DFT results

r2SCAN+D3(BJ) run on Hf3S2Se3Te (P3m1) finished: cell volume per atom = 25.0 Å³/atom